formula	symmetry	functional	result
KBiSnBr6	P42nm	r²SCAN+rVV10	abs(CQ) for Bi 48.7 MHz; highest Bi NQR frequency 7.55 MHz; EFG Vzz (Sn) -2.24 ×10²¹ V/m²; (Vxx − Vyy)/Vzz at the Sn site 0.76
Sc2ZnIn	P4/mmm	r2SCAN	abs(CQ) for Zn 3.04 MHz; highest Zn NQR frequency 0.911 MHz; EFG Vzz (In) 2.25 ×10²¹ V/m²; (Vxx − Vyy)/Vzz at the In site 0.00; abs(CQ) for In 42.0 MHz; highest In NQR frequency 7.01 MHz
tetragonal HfMnRh4Zn2	P4/mmm, tetragonal	r2SCAN	abs(CQ) for Mn 3.79 MHz; highest Mn NQR frequency 1.01 MHz; EFG Vzz (Rh) -1.96 ×10²¹ V/m²; (Vxx − Vyy)/Vzz at the Rh site 0.62
CrB-type ThRu	-	r2SCAN	abs(CQ) for Ru 93.2 MHz; highest Ru NQR frequency 27.1 MHz
orthorhombic BaPd2Sb	Pmmn, orthorhombic	r²SCAN+rVV10	abs(CQ) for Pd 203 MHz; highest Pd NQR frequency 60.8 MHz; EFG Vzz (Sb) -10.3 ×10²¹ V/m²; (Vxx − Vyy)/Vzz at the Sb site 0.27; abs(CQ) for Sb 136 MHz; highest Sb NQR frequency 40.2 MHz
TaNbNi4Ir2	Amm2	r2SCAN	abs(CQ) for Nb 68.4 MHz; highest Nb NQR frequency 10.8 MHz
tetragonal CoPd5Cu2	I4/mmm, tetragonal	r2SCAN	abs(CQ) for Cu 7.82 MHz; highest Cu NQR frequency 4.05 MHz
monoclinic germanium(IV) sulfate	C2/c, monoclinic	r²SCAN+rVV10	abs(CQ) for S 9.76 MHz; highest S NQR frequency 4.91 MHz
orthorhombic CaTiO3	Pnma	r2SCAN	abs(CQ) for Ti 3.28 MHz; highest Ti NQR frequency 0.652 MHz
LiGeBr3	R3c	r²SCAN+rVV10	abs(CQ) for Ge 21.4 MHz; highest Ge NQR frequency 3.57 MHz; EFG Vzz (Br) 24.6 ×10²¹ V/m²; (Vxx − Vyy)/Vzz at the Br site 0.44; abs(CQ) for Br 184 MHz; highest Br NQR frequency 94.9 MHz
Nb2Ni3Cu	P63/mmc	r2SCAN	abs(CQ) for Ni 3.58 MHz; highest Ni NQR frequency 1.81 MHz; EFG Vzz (Cu) -2.87 ×10²¹ V/m²; (Vxx − Vyy)/Vzz at the Cu site 0.00; abs(CQ) for Cu 15.3 MHz; highest Cu NQR frequency 7.65 MHz
Sc2Ir4GaAl	P4/mmm	r2SCAN	abs(CQ) for Al 0.164 MHz; highest Al NQR frequency 0.049 MHz
monoclinic RbK2AlF6	P21/c, monoclinic	r2SCAN	abs(CQ) for K 2.06 MHz; highest K NQR frequency 1.13 MHz; EFG Vzz (Al) 0.23 ×10²¹ V/m²; (Vxx − Vyy)/Vzz at the Al site 0.12; abs(CQ) for Al 0.821 MHz; highest Al NQR frequency 0.246 MHz
monoclinic Rb2K3NaCl6	C2/m, monoclinic	r²SCAN+rVV10	abs(CQ) for Na 0.518 MHz; highest Na NQR frequency 0.269 MHz
tetragonal ZrTaMn2Ir2Al2	P-4m2, tetragonal	r2SCAN	abs(CQ) for Ta 211 MHz; highest Ta NQR frequency 45.3 MHz; EFG Vzz (Mn) -2.06 ×10²¹ V/m²; (Vxx − Vyy)/Vzz at the Mn site 0.58; abs(CQ) for Mn 16.4 MHz; highest Mn NQR frequency 4.66 MHz
triclinic C10H12N2NiO6S2	P-1, triclinic	r²SCAN+rVV10	abs(CQ) for Ni 22.7 MHz; highest Ni NQR frequency 11.4 MHz; EFG Vzz (S) -20.2 ×10²¹ V/m²; (Vxx − Vyy)/Vzz at the S site 0.11; abs(CQ) for S 33.9 MHz; highest S NQR frequency 17.0 MHz
LiCrV(P2O7)2	P1	r²SCAN+U	abs(CQ) for Cr 6.93 MHz; highest Cr NQR frequency 3.77 MHz; EFG Vzz (V) 6.63 ×10²¹ V/m²; (Vxx − Vyy)/Vzz at the V site 0.44; abs(CQ) for V 8.34 MHz; highest V NQR frequency 1.75 MHz
tetragonal BaPt2Zn4	P42/mnm, tetragonal	r2SCAN	abs(CQ) for Zn 20.0 MHz; highest Zn NQR frequency 5.88 MHz
tetragonal CrCo2Zn	P4/mmm, tetragonal	r2SCAN	abs(CQ) for Co 24.5 MHz; highest Co NQR frequency 5.25 MHz; EFG Vzz (Zn) -1.79 ×10²¹ V/m²; (Vxx − Vyy)/Vzz at the Zn site 0.08; abs(CQ) for Zn 5.27 MHz; highest Zn NQR frequency 1.58 MHz
Ca2BiSbO6	R3	r2SCAN	abs(CQ) for Sb 34.2 MHz; highest Sb NQR frequency 10.3 MHz
Hf2TaSn	P4/mmm	r2SCAN	abs(CQ) for Ta 2052 MHz; highest Ta NQR frequency 440 MHz; EFG Vzz (Sn) -1.52 ×10²¹ V/m²; (Vxx − Vyy)/Vzz at the Sn site 0.00
monoclinic K3Cr2HfSe6	C2/m, monoclinic	r²SCAN+rVV10	abs(CQ) for Hf 504 MHz; highest Hf NQR frequency 103 MHz
orthorhombic ScMoNi6	Pmm2, orthorhombic	r2SCAN	abs(CQ) for Mo 1.66 MHz; highest Mo NQR frequency 0.476 MHz
monoclinic In2AlSbSe6	C2/c, monoclinic	r²SCAN+rVV10	abs(CQ) for Al 7.44 MHz; highest Al NQR frequency 2.23 MHz; EFG Vzz (Sb) -7.57 ×10²¹ V/m²; (Vxx − Vyy)/Vzz at the Sb site 0.47; abs(CQ) for Sb 99.4 MHz; highest Sb NQR frequency 28.7 MHz
hexagonal Ti2Mn3Ge	P63/mmc, hexagonal	r2SCAN	abs(CQ) for Mn 28.9 MHz; highest Mn NQR frequency 8.15 MHz; EFG Vzz (Ge) -6.02 ×10²¹ V/m²; (Vxx − Vyy)/Vzz at the Ge site 0.53; abs(CQ) for Ge 28.5 MHz; highest Ge NQR frequency 4.64 MHz
NaLi2Bi3S6	C2/m	r2SCAN	abs(CQ) for Li 0.026 MHz; highest Li NQR frequency 0.014 MHz
monoclinic Sr2Cu2In3	C2/m, monoclinic	r2SCAN	abs(CQ) for Cu 11.7 MHz; highest Cu NQR frequency 6.01 MHz
monoclinic LaGeO3Cl	C2/m, monoclinic	r2SCAN	abs(CQ) for Ge 61.5 MHz; highest Ge NQR frequency 10.2 MHz; EFG Vzz (Cl) -1.02 ×10²¹ V/m²; (Vxx − Vyy)/Vzz at the Cl site 0.92; abs(CQ) for Cl 2.02 MHz; highest Cl NQR frequency 1.14 MHz
orthorhombic KGaSb	Pmmn, orthorhombic	r²SCAN+rVV10	abs(CQ) for Sb 200 MHz; highest Sb NQR frequency 59.9 MHz
hexagonal Nb4InGaB2	P-6m2, hexagonal	r2SCAN	abs(CQ) for Ga 57.1 MHz; highest Ga NQR frequency 28.5 MHz; EFG Vzz (B) 0.03 ×10²¹ V/m²
tetragonal TaV2Fe3	P4/mmm, tetragonal	r2SCAN	abs(CQ) for V 0.059 MHz; highest V NQR frequency 0.013 MHz
UOBr	R-3m	r²SCAN+rVV10	abs(CQ) for Br 18.5 MHz; highest Br NQR frequency 9.26 MHz